Relaxed structures from a DFT study of BH2 adsorbed on Ir(111) precovered with 1.9 hfac per nm²

They can include metastable forms and reference structures, such as a clean host or a free molecule. Learned potentials proposed many of the starting structures, and made any amorphous part.

A slab (BC15F18H5Ir150O6), relaxed in rev-vdW-DF2 with the first 100 atoms held:
195
Lattice="13.643 0 0 -6.8215 11.8152 0 0 0 30" pbc="T T F"
Ir 1.364 0.788 6
Ir 4.093 0.788 6
Ir 6.821 0.788 6
Ir 9.55 0.788 6
Ir 12.279 0.788 6
Ir 0 3.151 6
Ir 2.729 3.151 6
Ir 5.457 3.151 6
Ir 8.186 3.151 6
Ir 10.914 3.151 6
Ir -1.364 5.514 6
Ir 1.364 5.514 6
Ir 4.093 5.514 6
Ir 6.822 5.514 6
Ir 9.55 5.514 6
Ir -2.729 7.877 6
Ir 0 7.877 6
Ir 2.729 7.877 6
Ir 5.457 7.877 6
Ir 8.186 7.877 6
Ir -4.093 10.24 6
Ir -1.364 10.24 6
Ir 1.364 10.24 6
Ir 4.093 10.24 6
Ir 6.822 10.24 6
Ir 0 0 8.228
Ir 2.729 0 8.228
Ir 5.457 0 8.228
Ir 8.186 0 8.228
Ir 10.914 0 8.228
Ir -1.364 2.363 8.228
Ir 1.364 2.363 8.228
Ir 4.093 2.363 8.228
Ir 6.822 2.363 8.228
Ir 9.55 2.363 8.228
Ir -2.729 4.726 8.228
Ir 0 4.726 8.228
Ir 2.729 4.726 8.228
Ir 5.457 4.726 8.228
Ir 8.186 4.726 8.228
Ir -4.093 7.089 8.228
Ir -1.364 7.089 8.228
Ir 1.364 7.089 8.228
Ir 4.093 7.089 8.228
Ir 6.821 7.089 8.228
Ir -5.457 9.452 8.228
Ir -2.729 9.452 8.228
Ir 0 9.452 8.228
Ir 2.729 9.452 8.228
Ir 5.457 9.452 8.228
Ir 0 1.575 10.456
Ir 2.729 1.575 10.456
Ir 5.457 1.575 10.456
Ir 8.186 1.575 10.456
Ir 10.914 1.575 10.456
Ir -1.364 3.938 10.456
Ir 1.364 3.938 10.456
Ir 4.093 3.938 10.456
Ir 6.822 3.938 10.456
Ir 9.55 3.938 10.456
Ir -2.729 6.301 10.456
Ir 0 6.301 10.456
Ir 2.729 6.301 10.456
Ir 5.457 6.301 10.456
Ir 8.186 6.301 10.456
Ir -4.093 8.665 10.456
Ir -1.364 8.665 10.456
Ir 1.364 8.665 10.456
Ir 4.093 8.665 10.456
Ir 6.821 8.665 10.456
Ir -5.457 11.027 10.456
Ir -2.729 11.027 10.456
Ir 0 11.027 10.456
Ir 2.729 11.027 10.456
Ir 5.457 11.027 10.456
Ir 1.364 0.788 12.684
Ir 4.093 0.788 12.684
Ir 6.821 0.788 12.684
Ir 9.55 0.788 12.684
Ir 12.279 0.788 12.684
Ir 0 3.151 12.684
Ir 2.729 3.151 12.684
Ir 5.457 3.151 12.684
Ir 8.186 3.151 12.684
Ir 10.914 3.151 12.684
Ir -1.364 5.514 12.684
Ir 1.364 5.514 12.684
Ir 4.093 5.514 12.684
Ir 6.822 5.514 12.684
Ir 9.55 5.514 12.684
Ir -2.729 7.877 12.684
Ir 0 7.877 12.684
Ir 2.729 7.877 12.684
Ir 5.457 7.877 12.684
Ir 8.186 7.877 12.684
Ir -4.093 10.24 12.684
Ir -1.364 10.24 12.684
Ir 1.364 10.24 12.684
Ir 4.093 10.24 12.684
Ir 6.822 10.24 12.684
Ir 0.002 0.018 14.903
Ir 2.741 0.009 14.893
Ir -1.359 2.368 14.897
Ir 4.096 2.36 14.873
Ir 6.811 2.367 14.891
Ir 9.543 2.366 14.881
Ir -2.719 4.743 14.925
Ir -0.005 4.724 14.907
Ir 2.724 4.708 14.937
Ir 5.457 4.716 14.904
Ir 8.188 4.742 14.896
Ir -4.091 7.097 14.908
Ir 1.346 7.089 14.928
Ir 4.092 7.081 14.878
Ir 6.836 7.098 14.912
Ir -5.454 9.449 14.898
Ir -2.72 9.437 14.928
Ir 0.003 9.446 14.912
Ir 5.471 9.444 14.902
Ir 2.719 9.453 14.899
Ir -1.364 11.809 14.9
Ir 1.359 11.798 14.915
Ir 4.076 11.807 14.904
Ir 1.368 2.371 14.951
Ir -1.366 7.088 14.973
Ir 10.884 1.574 17.044
Ir 4.102 8.651 17.043
Ir -5.46 11.032 17.046
Ir 5.45 11.025 17.044
Ir -0.012 1.548 17.134
Ir 2.676 1.554 17.145
Ir 8.167 1.581 17.075
Ir -1.399 3.896 17.144
Ir 6.849 3.947 17.074
Ir 9.524 3.892 17.054
Ir 4.101 4.018 17.146
Ir -2.744 6.253 17.108
Ir 0.035 6.333 17.106
Ir 2.769 6.33 17.063
Ir 5.478 6.304 17.073
Ir -4.125 8.695 17.148
Ir -1.403 8.688 17.11
Ir 6.785 8.665 17.125
Ir -2.751 11.035 17.053
Ir 2.746 11.056 17.125
Ir 5.53 1.544 17.158
Ir 1.325 3.991 17.202
Ir 8.199 6.29 17.189
Ir 1.41 8.673 17.157
Ir -0.025 11.017 17.192
B 4.136 2.351 18.416
H 3.055 1.681 18.898
H 4.196 3.585 18.923
O 0.327 5.963 19.049
O -3.257 6.132 19.049
O -1.252 9.197 19.048
C 0.542 4.598 19.128
C 9.104 6.644 19.113
C -0.169 10.054 19.118
O -0.334 1.56 19.217
C -0.856 3.924 19.231
C -4.399 8.189 19.232
O 6.949 8.953 19.21
C 1.103 9.166 19.233
O 2.905 10.778 19.21
C -0.918 2.558 19.715
C 8.101 8.94 19.714
C 2.324 9.783 19.713
H -1.543 4.589 19.777
H 0.855 8.248 19.788
H -3.48 8.429 19.788
F 8.35 4.612 20.144
F 2.624 5.025 20.244
F -1.585 11.655 20.208
C 8.388 5.954 20.293
C -0.41 10.998 20.315
F 7.395 0.103 20.449
C 1.445 4.374 20.358
F 7.113 6.39 20.444
F 1.717 3.059 20.566
F 10.601 2.741 20.745
F 3.211 7.846 20.746
F -4.35 10.727 20.702
C 11.848 2.254 20.954
C 3.022 9.172 20.954
C -5.354 9.849 20.953
F 11.759 0.941 21.189
F 4.211 9.741 21.184
F 7.181 10.541 21.238
F 0.838 4.838 21.476
F 9.042 6.211 21.453
F -0.456 10.284 21.468
F -1.286 2.86 22.047
F -5.007 9.114 22.029
F 2.248 9.32 22.049

A slab (BC15F18H5Ir150O6), relaxed in rev-vdW-DF2 with the first 100 atoms held:
195
Lattice="13.643 0 0 -6.8215 11.8152 0 0 0 30" pbc="T T F"
Ir 1.364 0.788 6
Ir 4.093 0.788 6
Ir 6.821 0.788 6
Ir 9.55 0.788 6
Ir 12.279 0.788 6
Ir 0 3.151 6
Ir 2.729 3.151 6
Ir 5.457 3.151 6
Ir 8.186 3.151 6
Ir 10.914 3.151 6
Ir -1.364 5.514 6
Ir 1.364 5.514 6
Ir 4.093 5.514 6
Ir 6.822 5.514 6
Ir 9.55 5.514 6
Ir -2.729 7.877 6
Ir 0 7.877 6
Ir 2.729 7.877 6
Ir 5.457 7.877 6
Ir 8.186 7.877 6
Ir -4.093 10.24 6
Ir -1.364 10.24 6
Ir 1.364 10.24 6
Ir 4.093 10.24 6
Ir 6.822 10.24 6
Ir 0 0 8.228
Ir 2.729 0 8.228
Ir 5.457 0 8.228
Ir 8.186 0 8.228
Ir 10.914 0 8.228
Ir -1.364 2.363 8.228
Ir 1.364 2.363 8.228
Ir 4.093 2.363 8.228
Ir 6.822 2.363 8.228
Ir 9.55 2.363 8.228
Ir -2.729 4.726 8.228
Ir 0 4.726 8.228
Ir 2.729 4.726 8.228
Ir 5.457 4.726 8.228
Ir 8.186 4.726 8.228
Ir -4.093 7.089 8.228
Ir -1.364 7.089 8.228
Ir 1.364 7.089 8.228
Ir 4.093 7.089 8.228
Ir 6.821 7.089 8.228
Ir -5.457 9.452 8.228
Ir -2.729 9.452 8.228
Ir 0 9.452 8.228
Ir 2.729 9.452 8.228
Ir 5.457 9.452 8.228
Ir 0 1.575 10.456
Ir 2.729 1.575 10.456
Ir 5.457 1.575 10.456
Ir 8.186 1.575 10.456
Ir 10.914 1.575 10.456
Ir -1.364 3.938 10.456
Ir 1.364 3.938 10.456
Ir 4.093 3.938 10.456
Ir 6.822 3.938 10.456
Ir 9.55 3.938 10.456
Ir -2.729 6.301 10.456
Ir 0 6.301 10.456
Ir 2.729 6.301 10.456
Ir 5.457 6.301 10.456
Ir 8.186 6.301 10.456
Ir -4.093 8.665 10.456
Ir -1.364 8.665 10.456
Ir 1.364 8.665 10.456
Ir 4.093 8.665 10.456
Ir 6.821 8.665 10.456
Ir -5.457 11.027 10.456
Ir -2.729 11.027 10.456
Ir 0 11.027 10.456
Ir 2.729 11.027 10.456
Ir 5.457 11.027 10.456
Ir 1.364 0.788 12.684
Ir 4.093 0.788 12.684
Ir 6.821 0.788 12.684
Ir 9.55 0.788 12.684
Ir 12.279 0.788 12.684
Ir 0 3.151 12.684
Ir 2.729 3.151 12.684
Ir 5.457 3.151 12.684
Ir 8.186 3.151 12.684
Ir 10.914 3.151 12.684
Ir -1.364 5.514 12.684
Ir 1.364 5.514 12.684
Ir 4.093 5.514 12.684
Ir 6.822 5.514 12.684
Ir 9.55 5.514 12.684
Ir -2.729 7.877 12.684
Ir 0 7.877 12.684
Ir 2.729 7.877 12.684
Ir 5.457 7.877 12.684
Ir 8.186 7.877 12.684
Ir -4.093 10.24 12.684
Ir -1.364 10.24 12.684
Ir 1.364 10.24 12.684
Ir 4.093 10.24 12.684
Ir 6.822 10.24 12.684
Ir 2.724 0.003 14.879
Ir 5.465 0.006 14.898
Ir 8.185 0.016 14.927
Ir 9.538 2.348 14.925
Ir 1.364 2.377 14.893
Ir 4.102 2.381 14.924
Ir 6.814 2.363 14.911
Ir 12.271 2.353 14.912
Ir 0.017 4.736 14.912
Ir 2.731 4.734 14.908
Ir 8.168 4.725 14.928
Ir 10.914 4.719 14.878
Ir -1.348 7.082 14.903
Ir 1.369 7.086 14.9
Ir 4.103 7.073 14.928
Ir 6.826 7.083 14.91
Ir 9.544 7.091 14.898
Ir -2.741 9.444 14.904
Ir 5.465 9.448 14.916
Ir 8.184 9.433 14.917
Ir 0.006 9.471 14.902
Ir 2.747 9.46 14.883
Ir 4.084 11.814 14.871
Ir 6.805 11.808 14.917
Ir 5.458 4.727 14.974
Ir -2.714 6.287 17.043
Ir -1.366 8.663 17.043
Ir 1.374 8.687 17.05
Ir -2.752 11.024 17.045
Ir 2.706 1.531 17.052
Ir 5.424 1.531 17.143
Ir 0.031 1.592 17.076
Ir 10.926 1.656 17.144
Ir -1.341 3.945 17.074
Ir 4.08 3.89 17.108
Ir 6.859 3.967 17.108
Ir 9.594 3.963 17.061
Ir -0.031 6.308 17.125
Ir 2.7 6.332 17.15
Ir 5.42 6.324 17.113
Ir -4.073 8.693 17.127
Ir 4.065 8.673 17.054
Ir -5.449 11.034 17.074
Ir 0.009 11.004 17.133
Ir 5.526 10.999 17.148
Ir 8.151 1.618 17.199
Ir 1.381 3.928 17.188
Ir 8.239 6.303 17.153
Ir 6.806 8.634 17.194
Ir 2.678 11.002 17.153
B 4.077 11.809 18.414
H 10.902 1.258 18.898
H 5.159 11.165 18.905
O 7.159 3.59 19.05
O 3.567 3.766 19.049
C 7.369 2.225 19.126
C 2.285 4.28 19.113
O 5.586 6.81 19.053
C 6.668 7.67 19.119
C 5.97 1.555 19.231
C 2.426 5.825 19.232
O 0.135 6.595 19.207
C 7.939 6.782 19.232
O -3.919 8.411 19.211
O -0.327 11.007 19.216
C 5.903 0.187 19.708
C 1.283 6.576 19.716
C 9.162 7.398 19.704
H 5.285 2.221 19.776
H 7.693 5.861 19.78
H 3.346 6.064 19.788
F 1.521 2.248 20.139
F 9.441 2.671 20.252
C 1.568 3.59 20.293
C 6.439 8.598 20.329
F 5.224 9.19 20.282
C 8.277 1.99 20.351
F 0.296 4.033 20.448
F 7.374 9.574 20.418
F 8.577 0.68 20.53
F 3.78 0.403 20.741
F 2.498 8.319 20.755
C -3.761 6.815 20.947
F -2.445 7.072 20.905
C -1.81 11.692 20.938
F 9.71 5.478 21.014
C 1.464 7.469 20.968
F -1.935 10.375 21.137
F 0.368 8.188 21.229
F 7.659 2.418 21.478
F 2.227 3.838 21.451
F 6.49 7.884 21.482
F 5.537 0.438 22.047
F 1.758 6.712 22.045
F 9.37 7.368 22.066

A slab (BC15F18H5Ir150O6), relaxed in rev-vdW-DF2 with the first 100 atoms held:
195
Lattice="13.643 0 0 -6.8215 11.8152 0 0 0 30" pbc="T T F"
Ir 1.364 0.788 6
Ir 4.093 0.788 6
Ir 6.821 0.788 6
Ir 9.55 0.788 6
Ir 12.279 0.788 6
Ir 0 3.151 6
Ir 2.729 3.151 6
Ir 5.457 3.151 6
Ir 8.186 3.151 6
Ir 10.914 3.151 6
Ir -1.364 5.514 6
Ir 1.364 5.514 6
Ir 4.093 5.514 6
Ir 6.822 5.514 6
Ir 9.55 5.514 6
Ir -2.729 7.877 6
Ir 0 7.877 6
Ir 2.729 7.877 6
Ir 5.457 7.877 6
Ir 8.186 7.877 6
Ir -4.093 10.24 6
Ir -1.364 10.24 6
Ir 1.364 10.24 6
Ir 4.093 10.24 6
Ir 6.822 10.24 6
Ir 0 0 8.228
Ir 2.729 0 8.228
Ir 5.457 0 8.228
Ir 8.186 0 8.228
Ir 10.914 0 8.228
Ir -1.364 2.363 8.228
Ir 1.364 2.363 8.228
Ir 4.093 2.363 8.228
Ir 6.822 2.363 8.228
Ir 9.55 2.363 8.228
Ir -2.729 4.726 8.228
Ir 0 4.726 8.228
Ir 2.729 4.726 8.228
Ir 5.457 4.726 8.228
Ir 8.186 4.726 8.228
Ir -4.093 7.089 8.228
Ir -1.364 7.089 8.228
Ir 1.364 7.089 8.228
Ir 4.093 7.089 8.228
Ir 6.821 7.089 8.228
Ir -5.457 9.452 8.228
Ir -2.729 9.452 8.228
Ir 0 9.452 8.228
Ir 2.729 9.452 8.228
Ir 5.457 9.452 8.228
Ir 0 1.575 10.456
Ir 2.729 1.575 10.456
Ir 5.457 1.575 10.456
Ir 8.186 1.575 10.456
Ir 10.914 1.575 10.456
Ir -1.364 3.938 10.456
Ir 1.364 3.938 10.456
Ir 4.093 3.938 10.456
Ir 6.822 3.938 10.456
Ir 9.55 3.938 10.456
Ir -2.729 6.301 10.456
Ir 0 6.301 10.456
Ir 2.729 6.301 10.456
Ir 5.457 6.301 10.456
Ir 8.186 6.301 10.456
Ir -4.093 8.665 10.456
Ir -1.364 8.665 10.456
Ir 1.364 8.665 10.456
Ir 4.093 8.665 10.456
Ir 6.821 8.665 10.456
Ir -5.457 11.027 10.456
Ir -2.729 11.027 10.456
Ir 0 11.027 10.456
Ir 2.729 11.027 10.456
Ir 5.457 11.027 10.456
Ir 1.364 0.788 12.684
Ir 4.093 0.788 12.684
Ir 6.821 0.788 12.684
Ir 9.55 0.788 12.684
Ir 12.279 0.788 12.684
Ir 0 3.151 12.684
Ir 2.729 3.151 12.684
Ir 5.457 3.151 12.684
Ir 8.186 3.151 12.684
Ir 10.914 3.151 12.684
Ir -1.364 5.514 12.684
Ir 1.364 5.514 12.684
Ir 4.093 5.514 12.684
Ir 6.822 5.514 12.684
Ir 9.55 5.514 12.684
Ir -2.729 7.877 12.684
Ir 0 7.877 12.684
Ir 2.729 7.877 12.684
Ir 5.457 7.877 12.684
Ir 8.186 7.877 12.684
Ir -4.093 10.24 12.684
Ir -1.364 10.24 12.684
Ir 1.364 10.24 12.684
Ir 4.093 10.24 12.684
Ir 6.822 10.24 12.684
Ir -0.003 0.018 14.896
Ir 2.738 0.007 14.904
Ir -1.36 2.369 14.9
Ir 4.095 2.358 14.87
Ir 6.812 2.368 14.885
Ir 9.545 2.365 14.885
Ir -2.719 4.728 14.903
Ir -0.007 4.725 14.905
Ir 2.724 4.708 14.936
Ir 5.455 4.731 14.921
Ir 8.186 4.74 14.895
Ir -4.097 7.097 14.911
Ir -1.35 7.095 14.949
Ir 1.352 7.088 14.925
Ir 4.107 7.074 14.908
Ir 6.83 7.097 14.903
Ir -2.72 9.436 14.93
Ir 0.012 9.448 14.908
Ir 2.729 9.45 14.9
Ir 5.471 9.445 14.896
Ir 8.188 9.445 14.904
Ir -1.361 11.81 14.89
Ir 1.364 11.798 14.914
Ir 4.081 11.805 14.916
Ir 1.366 2.369 14.951
Ir 4.115 8.661 17.045
Ir -5.473 11.033 17.047
Ir -2.744 11.035 17.045
Ir 2.671 1.544 17.149
Ir -0.015 1.557 17.13
Ir 8.176 1.581 17.072
Ir 10.882 1.586 17.051
Ir 6.854 3.911 17.055
Ir 9.532 3.93 17.068
Ir 4.083 3.996 17.138
Ir -2.764 6.271 17.065
Ir 0.013 6.332 17.112
Ir 2.744 6.325 17.058
Ir 5.455 6.288 17.124
Ir -4.09 8.651 17.119
Ir -1.392 8.676 17.108
Ir 5.458 11.018 17.055
Ir 2.75 11.059 17.128
Ir 5.53 1.536 17.154
Ir -1.417 3.92 17.165
Ir 1.318 3.989 17.198
Ir 8.173 6.284 17.185
Ir 1.413 8.671 17.158
Ir 6.818 8.702 17.177
Ir -0.021 11.014 17.18
B 4.138 2.341 18.415
H 3.06 1.672 18.903
H 4.199 3.584 18.91
O -1.256 9.211 19.036
C 0.559 4.594 19.131
O 0.354 5.96 19.054
O 6.015 6.098 19.051
C 7.292 6.618 19.113
C -0.171 10.063 19.108
O -0.342 1.565 19.214
C -0.842 3.934 19.248
O -4.21 8.938 19.193
C 1.095 9.168 19.233
O 2.894 10.783 19.214
C 7.146 8.162 19.251
C -0.927 2.563 19.71
C 8.294 8.912 19.722
C 2.322 9.774 19.704
H -1.506 4.599 19.818
H 0.841 8.251 19.785
H 6.248 8.381 19.845
F 8.03 4.579 20.143
F 2.643 5.01 20.245
F -1.604 11.635 20.217
C 8.019 5.922 20.284
C -0.411 11.008 20.305
F 7.374 0.138 20.415
C 1.465 4.36 20.356
F 9.306 6.336 20.407
F 1.734 3.044 20.555
F 7.127 10.693 20.742
F 10.626 2.877 20.796
F 3.059 7.81 20.822
C 11.821 2.255 20.936
C 3.034 9.156 20.933
F 4.301 9.594 21.035
C -5.514 9.808 20.973
F 11.604 0.942 21.072
F -4.398 10.491 21.245
F 0.859 4.816 21.479
F 7.395 6.2 21.455
F -0.415 10.3 21.462
F 7.794 9.067 22.048
F -1.237 2.72 22.061
F 2.376 9.478 22.064
